[LAK on r2SCAN geometries] a-InGaZnO4 cooled at a rate of 3 × 10¹² K/s, O atom (bonded to 1 In, 1 Ga and 2 Zn at 1.87 to 2.32 Å), sample 1, generated by quenching, no defect introduced (remark: such values missed their lab check; a learned potential made the glass): NQCC C_Q for ¹⁷O = -2.24 MHz